First-principles data

Formula, Space group, System, Method, Remark, ΔEf [eV]
ordered Ga0.125Al0.875N, "Cm, no. 8", "neutral Al vacancy (site 6 of 7), supercell size: 32 atoms, reference: pure elements", r²SCAN, doubtful: it includes the strain energy of another functional's geometry, 9.35
In3GaAl2N6, "P3m1, no. 156", "neutral interstitial H, supercell size: 36 atoms, reference: pure elements", LDA, doubtful: it includes the strain energy of another functional's geometry, 1.24
Ta2WMoS8, Pmm2, "neutral Mo-on-Ta antisite (site 1 of 2), 24-atom cell, from the pure elements", GGA-PBE, doubtful: it includes the strain energy of another functional's geometry, 0.41
Heusler MnFe2Al, Fm-3m, "neutral Mn-on-Al antisite, 32-atom cell, from the pure elements", GGA-PBE, -, 1.51
ordered Sn0.5Ge0.25Si0.25, "R3m, no. 160", "neutral Sn on the Ge site, supercell size: 28 atoms, reference: pure elements", r²SCAN, doubtful: it includes the strain energy of another functional's geometry, 0.04
Sb2SSeI2, "Pmn21, no. 31", "neutral interstitial Li, supercell size: 24 atoms, reference: pure elements", PBE+D3, -, -0.94
C14 ZrAl2, P63/mmc, "neutral Al vacancy (site 1 of 2), 36-atom cell, Al-rich", GGA-PBEsol, doubtful: the reference from which the result counts may be unsound, 2.07
face-centered cubic Ag, -, "neutral interstitial C, supercell size: 27 atoms, reference: pure elements", LDA, doubtful: it includes the strain energy of another functional's geometry, 3.67
BeCo2Si, "Fm-3m, no. 225", "neutral Co on the Be site, supercell size: 32 atoms, reference: pure elements", PW91, doubtful: it includes the strain energy of another functional's geometry, 2.13
Sr3P4, P1, "neutral P vacancy (8-fold site), 28-atom cell, P-rich", MACE-MPA-0 (machine-learned potential), -, 1.00
wurtzite MgSe, -, "neutral Se vacancy, supercell size: 36 atoms, chemical potential limit: Mg-rich", GGA-PBEsol, -, 1.47
2H-MoS2, -, "neutral Mo vacancy, supercell size: 24 atoms, chemical potential limit: Mo-rich", MACE-MPA-0+D3(BJ) (machine-learned potential), -, 5.69
ordered Zr0.5Ti0.5SSe, "P-3m1, no. 164", "neutral S on the Se site, supercell size: 24 atoms, reference: pure elements", PET-MAD-S 1.6 (machine-learned potential), doubtful: it includes the strain energy of another functional's geometry, -0.54
TiSnS4, I-4, "neutral Sn vacancy, 30-atom cell, from the pure elements", GGA-PBE, doubtful: it includes the strain energy of another functional's geometry, 2.05
VGe3, "Pm-3n, no. 223", "neutral vanadium on the Ge site, supercell size: 32 atoms, chemical potential limit: Ge-rich", PET-OMat-S (machine-learned potential), -, -1.36
ordered Sc0.75In0.25N, "Fmmm, no. 69", "neutral In vacancy, supercell size: 32 atoms, reference: pure elements", PET-OMat-S (machine-learned potential), -, 4.28
Sc5Ta5Ge6, "Pm, no. 6", "neutral Ta vacancy (site 1 of 4), supercell size: 32 atoms, reference: pure elements", GGA-PBE, -, 1.73
MoNbN2, "P-6m2, no. 187", "neutral Mo vacancy, supercell size: 36 atoms, reference: pure elements", PET-OMat-S (machine-learned potential), -, -1.11
C15 CaPt2, Fd-3m, "neutral B interstitial, 24-atom cell, Ca-rich", PET-MAD-S 1.6 (machine-learned potential), -, 1.53
SnGePAs, Cm, "neutral Ge interstitial, 36-atom cell, from the pure elements", GGA-PBE, doubtful: it includes the strain energy of another functional's geometry, 1.98
PbGeC2, "P3m1, no. 156", "neutral Pb vacancy (site 1 of 2), supercell size: 32 atoms, reference: pure elements", r²SCAN, doubtful: it includes the strain energy of another functional's geometry, 4.39
HfTaSi2, "R-3m, no. 166", "neutral Ta vacancy, supercell size: 28 atoms, reference: pure elements", PET-OMAD-S (machine-learned potential), -, 1.51
Zn6S5Se, "Cm, no. 8", "neutral interstitial H, supercell size: 24 atoms, reference: pure elements", GGA-PBEsol, doubtful: it includes the strain energy of another functional's geometry, 2.09
W5Mo2C7, Cm, "neutral W vacancy (site 4 of 5), 42-atom cell, from the pure elements", SevenNet-0 (machine-learned potential), -, 2.50
PdNi2, "P-3m1, no. 164", "neutral Pd vacancy, supercell size: 27 atoms, chemical potential limit: Ni-rich", SevenNet-0 (machine-learned potential), -, 1.08
SnSi4C5, Cm, "neutral C-on-Si antisite (site 1 of 4), 30-atom cell, from the pure elements", LDA, -, 3.86
ordered GaSe0.75S0.25, "P3m1, no. 156", "neutral S on the Se site (site 2 of 3), supercell size: 32 atoms, reference: pure elements", PBE+D3(BJ), -, -0.33
LuIn2GaO6, R3, "neutral Lu interstitial, 40-atom cell, from the pure elements", PBE+D4, doubtful: it includes the strain energy of another functional's geometry, 0.19
Si-XII, -, "neutral single vacancy (site 2 of 2), supercell size: 32 atoms, reference: pure elements", r²SCAN, doubtful: it includes the strain energy of another functional's geometry, 2.84
Pd2Si, "P31m, no. 157", "neutral Si vacancy (site 2 of 2), supercell size: 27 atoms, chemical potential limit: Si-rich", PET-MAD-S 1.6 (machine-learned potential), -, 2.24
CuAl2-type AgIn2, -, "neutral In on the Ag site, supercell size: 24 atoms, chemical potential limit: Ag-rich", GGA-PBE, -, 0.44
Ga2Al2P3Sb, R3m, "neutral Al interstitial, 32-atom cell, from the pure elements", PW91, doubtful: it includes the strain energy of another functional's geometry, 2.17